Calculated properties

Compound; Symmetry; Case; Method; Remark; Result
Al2Pt3Sr; P6/mmm, No. 191; r2SCAN-relaxed structure; PBEsol + Boltzmann transport with a constant relaxation time; "the same calculation in r2SCAN missed its lab check on Hall coefficients for a constant mean free path; so anisotropic that a polycrystal's value can lie far from the mean"; "low-field Hall coefficient R_0 for H ∥ a at T = 295 K -0.224 ×10⁻¹⁰ m³/C; ordinary Hall coefficient R_0 in the low-field limit (T = 295 K, H ∥ c, negative for electrons) -2.79 ×10⁻¹⁰ m³/C; direction-averaged ordinary low-field Hall coefficient R_H at 295 K (negative for electrons) -1.08 ×10⁻¹⁰ m³/C"
β-MoB; Cmcm; r2SCAN structure, axes c < a < b; HSE06 + Boltzmann transport with a constant relaxation time; the same calculation in r2SCAN missed its lab check on Hall coefficients for a constant mean free path; "low-field Hall coefficient R_0 for H ∥ a at T = 295 K -0.704 ×10⁻¹⁰ m³/C; ordinary Hall coefficient R_0 at 295 K in a weak field parallel to b (negative for electron-like carriers) -0.795 ×10⁻¹⁰ m³/C; ordinary Hall coefficient R_0 in the low-field limit (T = 295 K, H ∥ c, negative for electrons) -1.92 ×10⁻¹⁰ m³/C; direction-averaged ordinary low-field Hall coefficient R_H at 295 K (negative for electrons) -1.14 ×10⁻¹⁰ m³/C"
Sn3Zr5C; P63/mcm, No. 193; r2SCAN-relaxed structure; r2SCAN + Boltzmann transport with a constant mean free path; "this method missed its lab check; so anisotropic that a polycrystal's value can lie far from the mean"; "low-field Hall coefficient R_0 for H ∥ a at T = 295 K -2.08 ×10⁻¹⁰ m³/C; ordinary Hall coefficient R_0 in the low-field limit (T = 295 K, H ∥ c, negative for electrons) -8.36 ×10⁻¹⁰ m³/C; direction-averaged ordinary low-field Hall coefficient R_H at 295 K (negative for electrons) -4.18 ×10⁻¹⁰ m³/C"
D022 Al3Ti; I4/mmm; -; PBEsol + Boltzmann transport with electron-phonon scattering; the same calculation in r2SCAN missed its lab check on Hall coefficients for a constant mean free path; "low-field Hall coefficient R_0 for H ∥ a at T = 295 K 0.223 ×10⁻¹⁰ m³/C; ordinary Hall coefficient R_0 in the low-field limit (T = 295 K, H ∥ c, negative for electrons) 1.87 ×10⁻¹⁰ m³/C; direction-averaged ordinary low-field Hall coefficient R_H at 295 K (negative for electrons) 0.771 ×10⁻¹⁰ m³/C; lattice-scattering-limited Hall mobility at 295 K based on averages over directions 7.9 cm²/(V s)"
Zr3Pd4; R-3; r2SCAN structure; HSE06 + Boltzmann transport with a constant mean free path; "the same calculation in r2SCAN missed its lab check; a component's sign depends on the scattering that is assumed"; "low-field Hall coefficient R_0 for H ∥ a at T = 295 K 4.62 ×10⁻¹⁰ m³/C; ordinary Hall coefficient R_0 in the low-field limit (T = 295 K, H ∥ c, negative for electrons) 3.41 ×10⁻¹⁰ m³/C; direction-averaged ordinary low-field Hall coefficient R_H at 295 K (negative for electrons) 4.22 ×10⁻¹⁰ m³/C"
RhTiSi; Pnma, No. 62; r²SCAN geometry, b < a < c setting; PBEsol + Boltzmann transport with a constant mean free path; "the same calculation in r2SCAN missed its lab check; a component's sign depends on the scattering that is assumed"; "low-field Hall coefficient R_0 for H ∥ a at T = 295 K -0.379 ×10⁻¹⁰ m³/C; ordinary Hall coefficient R_0 at 295 K in a weak field parallel to b (negative for electron-like carriers) 2.28 ×10⁻¹⁰ m³/C; ordinary Hall coefficient R_0 in the low-field limit (T = 295 K, H ∥ c, negative for electrons) 0.551 ×10⁻¹⁰ m³/C; direction-averaged ordinary low-field Hall coefficient R_H at 295 K (negative for electrons) 0.819 ×10⁻¹⁰ m³/C"
Sn5La3; Cmcm, No. 63; r²SCAN geometry, b < a < c setting; r2SCAN + Boltzmann transport with a constant mean free path; this method missed its lab check; "low-field Hall coefficient R_0 for H ∥ a at T = 295 K -5.56 ×10⁻¹⁰ m³/C; ordinary Hall coefficient R_0 at 295 K in a weak field parallel to b (negative for electron-like carriers) -9.56 ×10⁻¹⁰ m³/C; ordinary Hall coefficient R_0 in the low-field limit (T = 295 K, H ∥ c, negative for electrons) -1.91 ×10⁻¹⁰ m³/C; direction-averaged ordinary low-field Hall coefficient R_H at 295 K (negative for electrons) -5.68 ×10⁻¹⁰ m³/C"
L12 Rh3Zr; -; r2SCAN-relaxed structure; PBEsol + Boltzmann transport with a constant relaxation time; the same calculation in r2SCAN missed its lab check on Hall coefficients for a constant mean free path; ordinary R_H (295 K, B → 0) 1.85 ×10⁻¹⁰ m³/C